{"formula": "interstitial H in amorphous In-Ga-Zn oxide (In:Ga:Zn = 1:3:2)", "case": "mean over sites", "xc": "HISS + transition-state theory with r2SCAN prefactors", "remark": "a learned potential made the glass; not checked against measurements", "log10(k/s⁻¹) for the lowest-barrier proton transfer between O atoms at 100 °C, q = +1": 3.5}
{"formula": "Cl_O in amorphous In-Ga oxide (In:Ga = 1:2)", "case": "mean over sites", "xc": "HSE06 + transition-state theory with r2SCAN prefactors", "remark": "a learned potential made the glass; not checked against measurements; a lower hop is often missed; one hop doesn't show how mobile it is", "log10 ν for the lowest-barrier Cl move to another site, ν in s⁻¹, q = +1, at 100 °C": -12.8, "log10 ν for the lowest-barrier Cl move to another site, ν in s⁻¹, q = +1, at 250 °C": -5.2, "log10 ν for the lowest-barrier Cl move to another site, ν in s⁻¹, q = +1, at 400 °C": -1.0}
{"formula": "vacant O site in amorphous Ga–Sn oxide (Ga:Sn = 1:1)", "case": "mean over sites", "xc": "r2SCAN + transition-state theory", "remark": "a learned potential made the glass; not checked against measurements", "base-10 logarithm of the transition-state-theory rate (per second) for the lowest-barrier vacancy hop, q = +2, 100 °C": 3.1, "base-10 logarithm of the transition-state-theory rate (per second) for the lowest-barrier vacancy hop, q = +2, 250 °C": 5.9, "base-10 logarithm of the transition-state-theory rate (per second) for the lowest-barrier vacancy hop, q = +2, 400 °C": 7.4}
{"formula": "interstitial H2 molecule in amorphous In-Ga-Zn oxide (In:Ga:Zn = 1:4:1)", "case": "mean over sites beside voids", "xc": "HISS + transition-state theory with r2SCAN prefactors", "remark": "a learned potential made the glass; not checked against measurements", "decimal logarithm of the lowest-barrier H2 hopping rate per second at 100 °C, charge 0": -2.9, "decimal logarithm of the lowest-barrier H2 hopping rate per second at 250 °C, charge 0": 1.5}
{"formula": "H at an interstitial site in amorphous In-Al oxide (In:Al = 2:1 at. ratio)", "case": "mean over sites", "xc": "HSE06 (relaxed in HSE06) + transition-state theory with r2SCAN prefactors", "remark": "a learned potential made the glass; not checked against measurements; only 6 of 12 sites gave a value; in r2SCAN it would probably ionise first at most sites; a larger cell would probably lower r2SCAN's barrier at some sites", "lg(k/s⁻¹) at 100 °C of the lowest-barrier reaction turning metal-bound H into hydroxyl, q = -1": -0.4, "lg(k/s⁻¹) at 250 °C of the lowest-barrier reaction turning metal-bound H into hydroxyl, q = -1": 3.4, "lg(k/s⁻¹) at 400 °C of the lowest-barrier reaction turning metal-bound H into hydroxyl, q = -1": 5.6}
{"formula": "a-InGaZnO (In:Ga:Zn = 2:1:1) with one O atom replaced by Cl", "case": "mean over sites", "xc": "HSE06 + transition-state theory with r2SCAN prefactors", "remark": "a learned potential made the glass; not checked against measurements; a lower hop is often missed; one hop doesn't show how mobile it is", "log10 ν for the lowest-barrier Cl move to another site, ν in s⁻¹, q = +1, at 100 °C": -10.7, "log10 ν for the lowest-barrier Cl move to another site, ν in s⁻¹, q = +1, at 250 °C": -4.0, "log10 ν for the lowest-barrier Cl move to another site, ν in s⁻¹, q = +1, at 400 °C": -0.2}
{"formula": "H at an interstitial site in amorphous Sn-Zn oxide (Sn:Zn = 1:1 at. ratio)", "case": "mean over sites", "xc": "DD-PBE0 + transition-state theory with r2SCAN prefactors", "remark": "a learned potential made the glass; not checked against measurements; only 5 of 18 sites gave a value; in r2SCAN it would probably ionise first at most sites; a larger cell would probably lower r2SCAN's barrier at some sites", "lg(k/s⁻¹) at 100 °C of the lowest-barrier reaction turning metal-bound H into hydroxyl, q = -1": 3.2, "lg(k/s⁻¹) at 250 °C of the lowest-barrier reaction turning metal-bound H into hydroxyl, q = -1": 6.1, "lg(k/s⁻¹) at 400 °C of the lowest-barrier reaction turning metal-bound H into hydroxyl, q = -1": 7.7}
{"formula": "H at an interstitial site in a-SnO2", "case": "mean over sites", "xc": "HISS + transition-state theory with r2SCAN prefactors", "remark": "a learned potential made the glass; not checked against measurements; only 6 of 18 sites gave a value; in r2SCAN it would probably ionise first at some sites", "log10 rate constant (s⁻¹) at 100 °C for M–H → M′–H transfer over the lowest barrier, q = -1": 0.9, "log10 rate constant (s⁻¹) at 250 °C for M–H → M′–H transfer over the lowest barrier, q = -1": 4.3, "log10 rate constant (s⁻¹) at 400 °C for M–H → M′–H transfer over the lowest barrier, q = -1": 6.1}
{"formula": "an interstitial O2 molecule in amorphous In-Ga-Zn oxide (In:Ga:Zn = 2:1:2)", "case": "mean over sites beside voids", "xc": "HSE06 + transition-state theory with r2SCAN prefactors", "remark": "a learned potential made the glass; not checked against measurements; it may sooner change its charge at most sites; a lower hop is often missed; one hop doesn't show how mobile it is", "decimal logarithm of the lowest-barrier O2 hopping rate per second at 100 °C, charge 0": -6.3, "decimal logarithm of the lowest-barrier O2 hopping rate per second at 250 °C, charge 0": -1.1, "decimal logarithm of the lowest-barrier O2 hopping rate per second at 400 °C, charge 0": 1.8}
{"formula": "O at an interstitial site in a-Ga2O3", "case": "mean over sites", "xc": "r2SCAN + transition-state theory", "remark": "a learned potential made the glass; not checked against measurements; it may sooner change its charge at most sites; a lower hop is often missed", "log10 Γ for the lowest-barrier hop of the O–O bond onto a different pair of O, Γ in s⁻¹, q = 0, 100 °C": -1.3, "log10 Γ for the lowest-barrier hop of the O–O bond onto a different pair of O, Γ in s⁻¹, q = 0, 250 °C": 2.8, "log10 Γ for the lowest-barrier hop of the O–O bond onto a different pair of O, Γ in s⁻¹, q = 0, 400 °C": 5.2}
{"formula": "O at an interstitial site in amorphous In-Zn oxide (In:Zn = 1:5 at. ratio)", "case": "mean over sites", "xc": "r2SCAN + transition-state theory", "remark": "a learned potential made the glass; not checked against measurements; it may sooner change its charge at most sites; a lower hop is often missed", "log₁₀(k/s⁻¹) for the lowest-barrier hop of the excess oxide ion, q = -2, 100 °C": -2.3, "log₁₀(k/s⁻¹) for the lowest-barrier hop of the excess oxide ion, q = -2, 250 °C": 2.1, "log₁₀(k/s⁻¹) for the lowest-barrier hop of the excess oxide ion, q = -2, 400 °C": 4.5}
{"formula": "Cl_O in amorphous In-Zn oxide (In:Zn = 5:1)", "case": "mean over sites", "xc": "HISS + transition-state theory with r2SCAN prefactors", "remark": "a learned potential made the glass; not checked against measurements; a lower hop is often missed; one hop doesn't show how mobile it is", "log10 ν for the lowest-barrier Cl move to another site, ν in s⁻¹, q = +1, at 100 °C": -14.0, "log10 ν for the lowest-barrier Cl move to another site, ν in s⁻¹, q = +1, at 250 °C": -6.2, "log10 ν for the lowest-barrier Cl move to another site, ν in s⁻¹, q = +1, at 400 °C": -1.9}
{"formula": "interstitial molecular H2 in amorphous gallium zinc oxide (Ga:Zn = 2:1)", "case": "mean over sites beside voids", "xc": "HISS + transition-state theory with r2SCAN prefactors", "remark": "a learned potential made the glass; not checked against measurements", "decimal logarithm of the lowest-barrier H2 hopping rate per second at 100 °C, charge 0": 2.0, "decimal logarithm of the lowest-barrier H2 hopping rate per second at 250 °C, charge 0": 4.8, "decimal logarithm of the lowest-barrier H2 hopping rate per second at 400 °C, charge 0": 6.4}
{"formula": "oxygen interstitial defect in amorphous In-Ga-Zn oxide of metal composition In:Ga:Zn = 4:1:1", "case": "mean over sites", "xc": "HSE06 + transition-state theory with r2SCAN prefactors", "remark": "a learned potential made the glass; not checked against measurements; it may sooner change its charge at most sites; a lower hop is often missed", "log₁₀(k/s⁻¹) for the lowest-barrier hop of the excess oxide ion, q = -2, 100 °C": 0.4, "log₁₀(k/s⁻¹) for the lowest-barrier hop of the excess oxide ion, q = -2, 250 °C": 4.1, "log₁₀(k/s⁻¹) for the lowest-barrier hop of the excess oxide ion, q = -2, 400 °C": 6.1}
{"formula": "interstitial H in amorphous In-Mg-Zn oxide (In:Mg:Zn = 3:1:2)", "case": "mean over sites", "xc": "HISS + transition-state theory with r2SCAN prefactors", "remark": "a learned potential made the glass; not checked against measurements; in r2SCAN it would probably ionise first at some sites", "log10 rate constant (s⁻¹) at 100 °C for M–H → M′–H transfer over the lowest barrier, q = -1": 3.2, "log10 rate constant (s⁻¹) at 250 °C for M–H → M′–H transfer over the lowest barrier, q = -1": 6.2, "log10 rate constant (s⁻¹) at 400 °C for M–H → M′–H transfer over the lowest barrier, q = -1": 7.8}
{"formula": "an interstitial N2 molecule in amorphous In-Ga oxide (In:Ga = 3:1)", "case": "mean over sites beside voids", "xc": "HSE06 + transition-state theory with r2SCAN prefactors", "remark": "a learned potential made the glass; not checked against measurements; a lower hop is often missed; one hop doesn't show how mobile it is", "decimal logarithm of the lowest-barrier N2 hopping rate per second at 100 °C, charge 0": -12.2, "decimal logarithm of the lowest-barrier N2 hopping rate per second at 250 °C, charge 0": -5.1, "decimal logarithm of the lowest-barrier N2 hopping rate per second at 400 °C, charge 0": -1.2}